Computed values

- Cu4LiAl (C2/m), +2% uniaxial strain along [001]: vdW-DF2 near-Fermi-level density of states (DOS, window half-width ≈ 0.2 eV) 0.305 states/eV per atom, E_strain 0.853 meV per atom, applied uniaxial stress (σ > 0 for tension) 0.759 GPa
- TiTa (Pmmn), on the lattice of TiMo: MS1 near-Fermi-level density of states (DOS, window half-width ≈ 0.2 eV) 1.411 states/eV per atom
- trigonal Ni3Co4Ag (P3m1, #156): HSE06 (remark: doubtful: the cell isn't fully relaxed) near-Fermi-level density of states (DOS, window half-width ≈ 0.2 eV) 0.317 states/eV per atom, spin polarization near the Fermi level -28.74 %, maximum local spin moment 2.210 μB
- orthorhombic Ru7Ti2 (Fmmm, #69), +1% uniaxial strain along [001]: r2SCAN near-Fermi-level density of states (DOS, window half-width ≈ 0.2 eV) 1.209 states/eV per atom, E_strain 1.016 meV per atom, applied uniaxial stress (σ > 0 for tension) 2.089 GPa
- B19 RhMo (Pmma, #51), +2.4% uniaxial strain along [100]: vdW-DF-cx near-Fermi-level density of states (DOS, window half-width ≈ 0.2 eV) 0.789 states/eV per atom, mean magnitude of the group velocity on the Fermi surface 5.166 10⁵ m/s
- D019 Ir3Mo: LDA near-Fermi-level density of states (DOS, window half-width ≈ 0.2 eV) 0.603 states/eV per atom
- hexagonal MgHf4C2As (P-6m2, #187), -0.8% uniaxial strain along [0001]: LDA near-Fermi-level density of states (DOS, window half-width ≈ 0.2 eV) 0.623 states/eV per atom
- trigonal Cu5Ag (P-3m1, #164): PBEsol near-Fermi-level density of states (DOS, window half-width ≈ 0.2 eV) 0.295 states/eV per atom